Computed values

At the MACE-MPA-0 (machine-learned potential) level, EuPdCdIn (F-43m) shows an E_form of -0.4 eV per atom.
According to PET-OMAD-S (machine-learned potential), GeSi7 (R3m) has an E_form of 0.0 eV per atom.
According to SCAN, Sr2ZrRuO6 (I4/m) (remark: doubtful: it includes the strain energy of another functional's geometry) has an E_form of -2.8 eV per atom.
According to DFT (r2SCAN), La2Ba2CuO6 (I4/mmm) (remark: doubtful: it includes the strain energy of another functional's geometry) has an E_form of -2.8 eV per atom.
At the LAK level, YSc5N6 (Pmmm) (remark: doubtful: it includes the strain energy of another functional's geometry) shows an E_form of -2.0 eV per atom.
According to rev-vdW-DF2, Ge2SbS2I3 (Cmcm) has an E_form of -0.5 eV per atom.
According to DFT (PBE), ScTaO4 (Cmc21) has an E_form of -3.1 eV per atom.
According to DFT-LDA, beta-CrPO4 (remark: not the ground state; doubtful: it includes the strain energy of another functional's geometry) has an E_form of -2.4 eV per atom.
At the WC level, TaNbN2 (Imm2) (remark: doubtful: it includes the strain energy of another functional's geometry) shows an E_form of -1.6 eV per atom.
According to rSCAN, GeSn7 (P-43m) (remark: doubtful: it includes the strain energy of another functional's geometry) has an E_form of 0.0 eV per atom.
According to DFT (PBE), Sr2HfTiO6 (Pmm2) (remark: doubtful: it includes the strain energy of another functional's geometry) has an E_form of -3.3 eV per atom.
At the SCAN level, ZrSi2Ge3 (I-4m2) (remark: doubtful: it includes the strain energy of another functional's geometry) shows an E_form of 0.2 eV per atom.